According to DFT-PBEsol, ordered KIn0.5Ga0.5Te2 (space group I-4) (I-4 ordering, 33% unlike pairs) has a ΔEf of -0.62 eV per atom. According to PBEsol+SOC, CuNdSn3 (space group I4mm) (remark: not the ground state; doubtful) has a N(E) within ~0.2 eV of EF of 1.653 states/eV per atom. At the DFT (LDA) level, Ta2Rh2In (space group I4/mmm) shows a volume of 16.2 A^3/atom. At the DFT-PBEsol level, Ag2CoS4Sn (space group I-4) (+1% (001) biaxial strain, out-of-plane dimension fixed) shows a maximum spin magnetic moment on a single atom of 1.940 μ_B, an E_strain of 1.922 meV per atom and a mean biaxial stress (tension positive) of 1.403 GPa.